Crystal & Method & Remark & Standard deviation over sites of the lowest single-hop barrier (charge 0, H moves among the metals) [eV] & Standard deviation over sites of the lowest single-hop barrier (charge 0, from two H on metals to H2) [eV] & Standard deviation over sites of the lowest single-hop barrier (charge 0, from two H on metals to one H on metal and a hydroxyl) [eV] \\
\hline
oxygen vacancy occupied by two hydrogen atoms in low-density amorphous InGaZnO4 (5.53 g/cm³) & HSE06 hybrid DFT & a learned potential made the glass; not checked against measurements & 0.45 & 0.34 & 0.67 \\